TaNb2C3 (Immm, no. 71) | DFT (LDA) | average DOS within approximately ±0.2 eV of the Fermi level: 0.325 states/eV per atom
CoPtPdNi (Cmmm, no. 65), +1.5% uniaxial strain along [001] | SevenNet-l3i5 (machine-learned potential) | volume: 13.6 Å³ per atom